formula & symmetry & system & theory & remark & surface energy [J/m2] \\
\hline
ordered TiGe0.5Si1.5 & C2 & (100) facet, slab thickness = 4.2 Å & DFT-PBE & doubtful: it includes the strain energy of another functional's geometry & 1.5 \\